{"compound": "NS₂Sc₆", "space_group": "P2₁/c", "method": "DFT (r2SCAN)", "unscreened plasma energy of free electrons [eV]": 1.87, "least unscreened plasma energy over polarisations [eV]": 1.41, "lowest plasmon [eV]": 12.67, "plasmonic quality −ε1/ε2 at 633 nm": 0.06, "sunlight absorbed by an opaque piece [%]": 52, "daylight through a 10 nm film [%]": 39}